Computed values

Hf2TiZrSe7Te, sheet / PBEsol / mixing energy relative to isostructural Hf3ZrSe7Te and Ti3ZrSe7Te sheets 7.973 meV/atom